single bromine atom on a pristine suspended single-layer 1H-WSe2 membrane, at the penetration transition state by r2SCAN+rVV10 (remark: bonds of the sheet break open; new bonds form within the sheet; within the noise) → 3rd highest guest harmonic frequency in the rigid-membrane approximation 77 cm^-1